First-principles data

Formula & Symmetry & Case & Functional & Remark & Result \\
\hline
isolated Ti adatom on strained Cu(111) (in-plane ε_xx = ε_yy = −1.5%) & - & - & r2SCAN+rVV10 & not checked against measurements & hopping barrier along the easiest diffusion direction 0.002 eV \\
TaN & No. 189 & Cr_{i} migration & PBEsol on r2SCAN geometries & not checked against measurements; may not be converged with the cell's size; a lower path may be missing & formation energy of the highest transition state for Cr migration, referenced to bulk Cr 8.62 eV \\